Computed values

4H-BaRhO3 in P63/mmc, (10-11) surface, ending in RhO2 over BaO3 and, on the other side, ending in Rh over O by DFT-r2SCAN -> avg. surface energy γs 1.11 J/m², isotropic part of the mean tensile surface stress 1.0 N/m
(021)-oriented Rb3Ti2Cl9 surface in Cmc21, Cl-terminated, with Rb beneath by r2SCAN+U+rVV10 -> avg. surface energy γs 0.24 J/m², filled surface-state position with respect to the VB maximum 0.36 eV, depth of empty surface states below the conduction band minimum 0.29 eV, isotropic part of the mean tensile surface stress -0.1 N/m
(0001)-oriented PrVGe3 surface in P63/mmc, PrGe3-terminated, with V beneath and, on the other side, V-terminated, with PrGe3 beneath by DFT-r2SCAN -> avg. surface energy γs 1.27 J/m², isotropic part of the mean tensile surface stress -0.1 N/m
(152)-oriented ordered Cd0.2Zn0.8Te0.8Se0.2 surface in Imm2, CdSe-terminated, with Zn4Te4 beneath and, on the other side, Zn4Te4-terminated, with CdSe beneath by r2SCAN+rVV10 -> avg. surface energy γs 0.45 J/m², isotropic part of the mean tensile surface stress 0.3 N/m
(010)-oriented Mn2CoAl2B2 surface in Cmmm, Al-terminated, with Co beneath and, on the other side, Mn-terminated, with B beneath by DFT-r2SCAN -> avg. surface energy γs 1.90 J/m², isotropic part of the mean tensile surface stress 1.1 N/m
(100)-oriented La4MgIr surface in F-43m, terminated by a half-occupied layer of Mg, with La beneath and, on the other side, terminated by a half-occupied layer of Mg, with 2 Ir beneath by DFT-r2SCAN -> avg. surface energy γs 0.92 J/m², isotropic part of the mean tensile surface stress 0.4 N/m
(001)-oriented ScMg3Au2 surface in Pmc21, terminated by a half-occupied layer of Mg, with Sc beneath and, on the other side, terminated by a half-occupied layer of Mg, with Mg and Au beneath by DFT-r2SCAN -> avg. surface energy γs 1.06 J/m², isotropic part of the mean tensile surface stress 1.3 N/m
(110)-oriented Y3Ir2 surface in I4/mcm, terminated by 2 Ir (out of YIr2), with 4 Y, 4 Y and Y8Ir10 beneath and, on the other side, Ir-terminated, with Y (out of YIr2) and 2 Ir beneath by DFT-r2SCAN -> avg. surface energy γs 1.36 J/m², isotropic part of the mean tensile surface stress 1.4 N/m
(100)-oriented AgHg2BS4 surface in Pmn21, S-terminated, with Hg beneath and, on the other side, AgBS2-terminated, with S beneath by DFT-r2SCAN -> avg. surface energy γs 0.21 J/m², isotropic part of the mean tensile surface stress 0.3 N/m
(101)-oriented Zr3Cu4Si6 surface in I4/mmm, Si-terminated, with Zr beneath and, on the other side, Si-terminated, with Cu and Zr beneath by DFT-r2SCAN -> avg. surface energy γs 2.03 J/m², isotropic part of the mean tensile surface stress 1.3 N/m
(001)-oriented Ca5Pd2In surface in I4/mcm, In-terminated, with 2 Ca beneath and, on the other side, terminated by 2 Ca, with CaPd2 beneath by DFT-r2SCAN -> avg. surface energy γs 0.79 J/m², isotropic part of the mean tensile surface stress -0.1 N/m
(0001)-oriented hexagonal ZrRuAs surface, Zr3As-terminated, with Ru3As2 beneath and, on the other side, Ru3As2-terminated, with Zr3As beneath by DFT-r2SCAN -> avg. surface energy γs 2.11 J/m², isotropic part of the mean tensile surface stress 1.1 N/m
Ba2TbNbO6 in I4/m, (001) surface, ending in O over 2 Ba and, on the other side, ending in TbNbO4 over O by DFT-r2SCAN -> avg. surface energy γs 1.07 J/m², filled surface-state position with respect to the VB maximum 0.74 eV, isotropic part of the mean tensile surface stress 1.5 N/m
(100)-oriented Fe2VSi surface in Fm-3m, terminated by 2 Fe, with VSi beneath and, on the other side, VSi-terminated, with 2 Fe beneath by DFT-r2SCAN -> avg. surface energy γs 2.74 J/m², isotropic part of the mean tensile surface stress 3.3 N/m
La12MgIn3 in P4/mmm, (100) surface, ending in 8 La over La4MgIn3 and, on the other side, ending in La4MgIn3 over 8 La by DFT-r2SCAN -> avg. surface energy γs 0.80 J/m², isotropic part of the mean tensile surface stress 1.0 N/m
Ti3NbAl2C2 in P3m1, (0001) surface, ending in Ti over C, Ti, Al and Nb and, on the other side, ending in Al over Ti, C and Nb by DFT-r2SCAN -> avg. surface energy γs 2.20 J/m², isotropic part of the mean tensile surface stress 1.9 N/m